Task: estimate the PET-OMAD-S (machine-learned potential) result for Pb3Sn2SeTe4 in I4/mmm.
Answer: single-crystal elastic constant C44 8.52 GPa, Poisson's ratio νH in the Hill approximation 0.286, longitudinal sound speed in the polycrystalline material 3.004 km/s, aggregate shear-wave velocity VS 1.645 km/s and Debye characteristic temperature from elastic data 173.0 K

Q: What does DFT-PBEsol give for KRhSe2 in R3m, No. 160?
A: The formation energy from the elements is -0.73 eV atom⁻¹.

Task: estimate the DFT-PBEsol result for CaLa4MgSSe5 in Pm, No. 6.
Answer: V/N 25.4 Å³/atom

Q: What does DFT-r2SCAN give for neutral antisite Ga on the Bi sublattice (GaBi) in Bi4Ca2Ga in I4/mmm, No. 139 (28-atom supercell)?
A: The average displacement of first-nearest-neighbor atoms away from the defect site is -0.085 Å and the maximum atomic displacement in the host lattice is 0.360 Å.

Q: What does DFT-HSE06 give for an I substitutional on Br (IBr) in BrO4Y3 in Cmcm, No. 63 (on 1 of 4 sublattice sites)?
A: The computed maximum gap around the Fermi energy is 5.690 eV and the computed energy gap between occupied and unoccupied states is 5.690 eV.

Q: What does GAM give for a Cl substitutional on Te (ClTe) (site 3 of 8) in ordered Cd0.875Zn0.125Te in P3m1, No. 156 (on 1 of 24 sublattice sites) (remark: doubtful: it includes the strain energy of another functional's geometry)?
A: The energy of substitution is -0.19 eV.

Q: What does DFT-r2SCAN give for La2Sc3 in R-3m, No. 166?
A: The cell parameter a is 3.478 Å, the unit cell dimension c is 41.39 Å, the D_calc is 4.740 g/cc, the average nearest-neighbor distance is 3.352 Å and the shortest interatomic distance is 3.217 Å.

Q: What does DFT-r2SCAN give for a (010)-oriented Al6Cu2RuW surface in Amm2, No. 38 (4.3 Å thick film) (remark: doubtful)?
A: The N(E) within ~0.2 eV of EF is 0.391 states/eV per atom.